Simulation summary

## Pb2CdS3 (C2/m, #12)
r2SCAN+rVV10 results
computed bandgap: 1.3 eV

## TlTa2S4 (Pmc21), (100) surface
r2SCAN meta-GGA results
specific surface energy: 0.1 J m-2